Q: What does HSE06 give for a (100)-oriented orthorhombic K₂TlPO₄ surface (#44) (8.5 Å thick film)?
A: The calculated smallest direct gap is 3.380 eV.

Task: estimate the HSE06 result for a neutral Ti-on-Pd antisite in Ti2PdAl8 (P4/mmm) (44-atom cell, from the pure elements) (remark: doubtful: it includes the strain energy of another functional's geometry).
Answer: formation energy 3.13 eV

Task: estimate the LDA result for the (110) surface of Ta2NbRu (Fm-3m) (13.5 Å film).
Answer: near-Fermi-level density of states (DOS, window half-width ≈ 0.2 eV) 0.808 states/eV per atom

Task: estimate the r²SCAN result for a (110)-oriented tetragonal SrSc₄Zn₅ surface (#123) (7.2 Å thick film).
Answer: mean nearest-neighbor separation 2.870 angstrom, distance between the top and bottom atomic planes of the slab 6.286 angstrom and closest atom–atom distance 2.776 angstrom

Q: What does r²SCAN give for hexagonal IrB₃ (#187)?
A: The V/N is 8.5 Å3/atom.

Task: estimate the HSE12+SOC result for a (010)-oriented monoclinic MoIr₅ surface (#12) (5.8 Å thick film).
Answer: calculated band gap 0.00 eV

Task: estimate the r²SCAN result for the (110) surface of BeCN2 (I-42d) (5.4 Å film).
Answer: surface energy per unit area 0.32 J/m^2

Q: What does r2SCAN+D3(BJ)-ATM give for orthorhombic ordered TaW₁.₅Mo₁.₅ (#25)?
A: The near-Fermi-level density of states (DOS, window half-width ≈ 0.4 eV) is 0.442 states/eV per atom.

Q: What does r²SCAN give for Nb substituting for Sn in CoSn2 (I4/mcm) (6.25% Nb)?
A: The lattice parameter a is 6.276 angstrom, the unit-cell edge length c is 5.429 angstrom, the average distance from the dopant site to its 15 nearest neighbors is 3.095 angstrom and the ΔV_atom/V_atom is -1.090 %.

Task: estimate the GGA-PBEsol result for an Ir dopant on a Nb site in C15 NbCr₂ (#227) (site fraction 1/8).
Answer: near-Fermi-level density of states (DOS, window half-width ≈ 0.4 eV) 1.126 states/eV per atom

Q: What does rVV10 give for Mg substituting for Ge in GeSb2Te4 (R3m) (14.3% Mg)?
A: The calculated largest spacing between adjacent energy levels near the Fermi level is 0.309 eV and the calculated gap between the highest occupied and lowest unoccupied levels is 0.309 eV.

Q: What does r²SCAN give for a neutral Ni vacancy defect (next to 2 Ag, 7 Co and 3 Ni) in monoclinic Co₄Ni₃Ag (#10) (32-atom host supercell, chemical potentials taken from the elemental phases)?
A: The formation energy is 1.42 eV.

Q: What does GGA-PBEsol give for a (100)-oriented tetragonal TaAsO₅ surface (#85) (10.0 Å thick film)?
A: The ionisation energy is 7.68 eV.

Q: What does HSE06 give for a (010)-oriented monoclinic PbCdOCl₂ surface (#14) (12.1 Å thick film)?
A: The ionisation energy is 7.84 eV.

Task: estimate the GGA-PBEsol result for a B dopant on a Cu site in orthorhombic MgCu₂SiSe₄ (#31) (site fraction 1/8).
Answer: substitution energy E_sub 2.76 eV

Q: What does mBEEF give for a neutral Ba vacancy defect (next to 3 Ag) in rhombohedral Ba₈AuAg₃ (#166) (periodic cell with 24 atoms)?
A: The near-Fermi-level density of states (DOS, window half-width ≈ 0.4 eV) is 1.102 states/eV per atom.

Q: What does PET-MAD-S 1.6 (machine-learned potential) give for a (101̄0)-oriented hexagonal Fr₃OI surface (#194) (14.1 Å thick film)?
A: The surface energy per unit area is 0.08 J/m^2.

Task: estimate the BLYP result for a Li dopant on a Cd site in trigonal SrCd₂As₂ (#164) (site fraction 1/12).
Answer: calculated largest spacing between adjacent energy levels near the Fermi level 0.351 eV and calculated gap between the highest occupied and lowest unoccupied levels 0.000 eV

Q: What does LDA give for a (112̄0)-oriented rhombohedral Ru₂RhCoAl₄ surface (#160) (10.4 Å thick film)?
A: The near-Fermi-level density of states (DOS, window half-width ≈ 0.2 eV) is 0.720 states/eV per atom.

Q: What does HSE06 give for a neutral P vacancy (site 2 of 8) in GaAl7P8 (P3m1) (48-atom cell)?
A: The calculated largest spacing between adjacent energy levels near the Fermi level is 1.276 eV, the calculated gap between the highest occupied and lowest unoccupied levels is 0.000 eV, the cell spin magnetic moment is 1 μ_B and the largest atomic spin magnetic moment is 0.180 μ_B.

Q: What does r²SCAN give for a (010)-oriented orthorhombic WInO₄ surface (#65) (14.1 Å thick film)?
A: The mean nearest-neighbor separation is 1.985 angstrom, the distance between the top and bottom atomic planes of the slab is 13.27 angstrom and the closest atom–atom distance is 1.898 angstrom.

Task: estimate the SG4 result for I substituting for S in LaCu2Bi2S2O4 (C2/m) (1 in 8).
Answer: near-Fermi-level density of states (DOS, window half-width ≈ 0.4 eV) 0.283 states/eV per atom

Q: What does DD-r2SCANH give for Te substituting for Se (next to 4 Zn) in Cd2Zn2SSe3 (R3m) (1 in 12)?
A: The calculated largest spacing between adjacent energy levels near the Fermi level is 2.003 eV and the calculated gap between the highest occupied and lowest unoccupied levels is 2.003 eV.

Q: What does HSE06 give for neutral O in an interstitial position in trigonal LuH₃ (#165) (supercell of 24 atoms, under hydrogen-rich conditions) (remark: doubtful: it includes the strain energy of another functional's geometry)?
A: The formation energy is -2.93 eV.

Q: What does r²SCAN give for a (100)-oriented tetragonal Nb₆MoCr surface (#139) (9.0 Å thick film) (remark: doubtful: the cells may be in different spin or electronic states, so their differences needn't come from the stated change)?
A: The near-Fermi-level density of states (DOS, window half-width ≈ 0.2 eV) is 1.031 states/eV per atom.

Q: What does PBEsol+DMFT give for the (001) surface of CoRuP2 (P21/m) (11.5 Å film)?
A: The calculated band gap is 0.00 eV.

Task: estimate the r²SCAN result for M'-type GdTaO₄.
Answer: largest atomic spin magnetic moment 6.751 μ_B

Task: estimate the PET-OMat-S (machine-learned potential) result for BaCaAs2 (P-62m).
Answer: elastic constant C44 18.63 GPa, highest Γ-point phonon frequency of the simulation cell 240.4 cm-1, formation energy referenced to the P6̄2m phases of CaAs and BaAs 28.65 meV per atom, Poisson's ratio ν_H in the Hill approximation 0.290, polycrystalline longitudinal elastic wave velocity v_l 3.828 km/s and polycrystalline transverse sound velocity 2.083 km/s

Task: estimate the HSE06+D3(BJ) result for an ultrathin sheet of monoclinic Hf₂VTe₆ (#12) (1-layer slab).
Answer: net spin moment 0.20 μB per atom

Q: What does r2SCAN+D3(BJ)-ATM give for a P dopant on a S site in tetragonal BeZnS₂ (#115) (site fraction 1/16)?
A: The substitution energy E_sub is 2.89 eV.

Task: estimate the PET-OMat-S (machine-learned potential) result for a neutral Sr vacancy defect (site 3 of 3) in orthorhombic Sr₅Bi₃O (#69) (36-atom host supercell, chemical potentials taken from the elemental phases).
Answer: formation energy 2.57 eV

Q: What does GGA-PBEsol give for a (110)-oriented cubic MgAgBi surface (#216) (16.4 Å thick film)?
A: The calculated band gap is 0.00 eV.